Calculated properties

formula & case & method & remark & result \\
\hline
α-cristobalite SiO2(101) with 4.9 single silanols per nm² & reaction O-Hf(C5H5)(NMe2)2* + MeOH → O-Hf(C5H5)(NMe2)(OMe)* + HNMe2 (co-reactant's ligand exchange; following O-H* + HfCp(NMe2)3 → O-Hf(C5H5)(NMe2)2* + HNMe2; the grafted Hf is bonded to one O of the surface), 1.63 nm² cell & RPBE//r2SCAN+rVV10 & r2SCAN+rVV10 missed its lab check on barriers; a higher saddle may lie on the way; a lower path may exist; the saddle covers only part of the step & activation barrier (from the adsorbed state) 0.59 eV; transition-state energy (relative to the separated reactants) 0.33 eV; reverse barrier (from the adsorbed products) 0.25 eV \\
Si(111) capped by a monolayer of F, one on each topmost Si & etch step (*Si)3SiF + CF3(g) → (*Si)2SiF(CF3) + *Si• (CF3• breaking the Si-Si back bond), 1.15 nm² surface cell & r2SCAN+rVV10 & this method missed its lab check on barriers; semilocal DFT tends to lower or remove radicals' barriers & activation barrier (from the adsorbed state) 0.69 eV; transition-state energy (relative to the separated reactants) 0.49 eV; overall barrier (largest rise from any state to a later one) 0.69 eV \\
otherwise chlorine-covered, 2×1-reconstructed (001) surface of silicon & reaction Br* + H* → HBr(g) (recombinative desorption) at the two atoms of one dimer (Ge-Br and Ge-H), 2.36 nm² supercell & r2SCAN+rVV10 & this method missed its lab check on barriers & activation barrier 1.76 eV; reverse barrier (from the adsorbed products) 0.14 eV; overall barrier (largest rise from any state to a later one, desorption included) 2.28 eV \\
β-Si3N4(0001) substrate with reactive-site densities of 6.0 NH2/nm² and 6.0 NH/nm² & reaction N-H* + Ru(EtCp)2 → N-Ru(EtCp)* + EtCpH (first ligand exchange), 1.50 nm² surface cell & HSE06-D3(BJ)//r2SCAN+rVV10 & r2SCAN+rVV10 missed its lab check on barriers & activation barrier (from the adsorbed state) 3.14 eV; transition-state energy (relative to the separated reactants) 2.33 eV; reverse barrier (from the adsorbed products) 0.67 eV; overall barrier (largest rise from any state to a later one, desorption included) 3.14 eV \\